With PBEsol, we obtain for SrMn2As2 (I4/mmm) (at 0.5 GPa) a lowest optical phonon at the zone centre (negative if imaginary) of 98.30 cm⁻¹. Calculations on Co5As (#65) with r2SCAN (remark: doubtful) yield a lowest optical phonon at the zone centre (negative if imaginary) of 104.4 cm⁻¹. Calculations on rock-salt BaO (+1% biaxial strain in the (110) plane) with r2SCAN yield a lowest optical phonon at the zone centre (negative if imaginary) of 78.42 cm⁻¹. With PBEsol, we obtain for ScInAlN3 (#156) (at 2 GPa) a lowest optical phonon at the zone centre (negative if imaginary) of 134.8 cm⁻¹, a mean lattice thermal conductivity at 300 K of 10.57 W/(m K), a lattice thermal conductivity across the c axis at 300 K of 11.31 W/(m K), a lattice thermal conductivity along the c axis at 300 K of 9.088 W/(m K) and a mean lattice thermal conductivity at 300 K with a single isotope of each element of 10.58 W/(m K). With MEAM (force field), we obtain for Pt3Al (Pm-3m) (-2.25% uniaxial strain along [111]) a lowest optical phonon at the zone centre (negative if imaginary) of 127.8 cm⁻¹. With rVV10, we obtain for BaSrGe4As4 (#10) (on the lattice of BaSrGe4P4) a lowest optical phonon at the zone centre (negative if imaginary) of 62.91 cm⁻¹. Calculations on Zn3Ir (#139) (on the lattice of Zn3Al) with PET-OMAD-S (machine-learned potential) yield a lowest optical phonon at the zone centre (negative if imaginary) of 90.13 cm⁻¹. Calculations on Pt2B (#194) (+2.25% biaxial strain in the (0001) plane) with r2SCAN yield a lowest optical phonon at the zone centre (negative if imaginary) of 10.18 cm⁻¹. With r2SCAN, we obtain for Na2YKI5Br (#1) a lowest optical phonon at the zone centre (negative if imaginary) of 33.44 cm⁻¹. Calculations on PbHg2ZnS4 (#121) with r2SCAN yield a lowest optical phonon at the zone centre (negative if imaginary) of 15.91 cm⁻¹. With SevenNet-0 (machine-learned potential), we obtain for Heusler TiCo2Al (#225) (+1.2% biaxial strain in the (001) plane) a lowest optical phonon at the zone centre (negative if imaginary) of 111.4 cm⁻¹. With SevenNet-0 (machine-learned potential), we obtain for MgMn4Se2Te3 (#119) a lowest optical phonon at the zone centre (negative if imaginary) of 31.94 cm⁻¹. With MACE-MPA-0 (machine-learned potential), we obtain for La2MnCoSi6 (#38) (-2.25% biaxial strain in the (001) plane) a lowest optical phonon at the zone centre (negative if imaginary) of 100.1 cm⁻¹. Calculations on SrThBr6 (#148) (on the lattice of SrThCl6) with HSE06 yield a lowest optical phonon at the zone centre (negative if imaginary) of 34.37 cm⁻¹. With r2SCAN, we obtain for La2CuSbS5 (#46) a lowest optical phonon at the zone centre (negative if imaginary) of 22.48 cm⁻¹. Calculations on Ti3MoAl2C2 (#156) with r2SCAN yield a lowest optical phonon at the zone centre (negative if imaginary) of 95.59 cm⁻¹.